(100) Al2InNP2 surface in Imm2, 5.6 Å film / HSE12s / electron affinity: 4.3 eV
Bi2NiF8, neutral V_F (next to 2 Ni) in a sheet, 33-atom cell / PBEsol / electron affinity: 5.0 eV
(10-10) RhLiS2 surface in P-3m1, 6.2 Å film / LDA / electron affinity: 5.6 eV
InSn2SbSe5 in Cmc2_1, 2D sheet, 2 layers / HSE12s / electron affinity: 3.7 eV
(11-20) ZnCaPH surface in P6_3mc, 4.0 Å film / r²SCAN+rVV10 / electron affinity: 2.4 eV
SrMg2I6 in C2/m, sheet, 1 layer / HSE06+D3 / electron affinity: 2.6 eV
(110) NiTiGe half-Heusler surface, 11.9 Å film / OFR2 / electron affinity: 4.0 eV
Ca3InN3 in Cmcm, (001) surface, 10.0 Å film / r²SCAN+rVV10 / electron affinity: 3.1 eV
PdGeS3, Fe substituting for Pd in a sheet, 1 in 4 / r²SCAN (remark: doubtful) / electron affinity: 4.9 eV
AsP in C2/m, 2D sheet, 1 layer / mBEEF / electron affinity: 4.0 eV
K6AsBi in P-6m2, (11-20) surface, 14.9 Å film / r²SCAN / electron affinity: 2.5 eV
(110) CrCs4Te4 surface in I-42m, 21.2 Å film / BEEF-vdW / electron affinity: 3.2 eV